PBEsol+DMFT at 600 K with a fixed double counting, paramagnetic run on Heusler Co2TiSi, double counting: fixed, kelvin: 600 finished: paramagnetic DMFT band gap = 0.0 eV, mass enhancement m*/m from DFT+DMFT = 1.8, Sommerfeld parameter γ per f.u. in dynamical mean-field theory (DMFT) = 21.9 mJ/(mol K²), largest persistent on-site moment along one axis in the paramagnetic DMFT solution = 0.5 Bohr magnetons, largest equal-time local moment along one axis in DMFT = 1.57 Bohr magnetons
r2SCAN+D4 run on P8S19 in R3 finished: volumetric mass density = 1.77 g/cm³, energy relative to the most stable decomposition products = 177 meV/atom